Computed values

| compound | method | remark | reaction threshold energy from thermochemistry at 0 K [eV] |
|---|---|---|---|
| gas-phase electron–AsO2I collision process yielding the AsOI⁺ fragment ion, a neutral O atom and 2 free electrons | B2GP-PLYP-D3(BJ)//ωB97X-D3(BJ) | not checked against measurements | 12.41 |